First-principles data

* Cu6Zn3Sn3S8Se4 (space group Cm), Cd substituting for Zn (site 1 of 3), 1 in 6: DFT-r2SCAN lattice constant a 7.839 angstrom, lattice constant b 7.790 angstrom, c 17.03 angstrom, average distance from the dopant site to its 4 nearest neighbors 2.546 angstrom, relative change in volume per atom 1.139 %
* Ba2LaCo2TaO8 (space group P4/mmm): DFT-r2SCAN lattice constant a 4.005 angstrom, c 11.84 angstrom
* Fe2Ni5 (space group C2/m, monoclinic): DFT-PBEsol lattice constant a 10.77 angstrom, lattice constant b 2.458 angstrom, c 6.051 angstrom, density ρ 9.063 g cm⁻³, average nearest-neighbour interatomic distance 2.446 angstrom, lattice angle β of the conventional cell 112.1 deg
* TiAl (space group I41/amd, tetragonal): DFT-r2SCAN lattice constant a 3.842 angstrom, c 8.791 angstrom
* V2CoAl (space group I4/mmm, tetragonal): DFT-r2SCAN lattice constant a 4.059 angstrom, c 12.26 angstrom
* FeAl6 (space group Cmcm, orthorhombic), Al-site Ga (site 2 of 3), site fraction 1/24: DFT-r2SCAN lattice constant a 7.378 angstrom, lattice constant b 6.398 angstrom, c 8.702 angstrom, average distance from the dopant site to its 11 nearest neighbors 2.737 angstrom, relative change in volume per atom 0.023 %
* La2Pd4GaAl3 (space group C222, orthorhombic), La-site Hf, site fraction 1/6: DFT-r2SCAN lattice constant a 6.056 angstrom, lattice constant b 6.294 angstrom, c 10.07 angstrom, average distance from the dopant site to its 18 nearest neighbors 3.322 angstrom, relative change in volume per atom -2.492 %
* CdZnTe2 (space group R3m, rhombohedral), Zn-site Cu, in-plane biaxial strain of -3%, (0001) orientation (pseudocubic {111}), 1-in-7 substitution: DFT-PBEsol lattice constant a 4.289 angstrom, c 22.37 angstrom, average distance from the dopant site to its 4 nearest neighbors 2.540 angstrom, relative change in volume per atom -0.145 %